Simulation summary

Calculations on an O atom (bonded to 1 In and 2 Zn; 3.86 Å from the defect) at an O vacancy holding one H (charge +1; as H on metal; the missing O was bonded to 1 In, 1 Ga and 1 Zn; nearest metals In at 2.1 Å, Zn at 2.4 Å, Ga at 3.3 Å, In at 3.5 Å and Zn at 3.7 Å) in low-density a-InGaZnO4 (ρ = 5.24 g/cm³) with r2SCAN (remark: not checked against measurements; a learned potential made the glass; includes a lasting rearrangement of the glass; without the cell's charged background, about 0.2 eV higher per unit of positive charge; with the core hole its sign may differ) yield an initial-state O 1s core-level shift (CLS) from the mean O binding energy in the defect-free film of -0.62 eV and an initial-state O 1s core-level shift (CLS) from the same atom's binding energy in the pristine structure of -0.05 eV.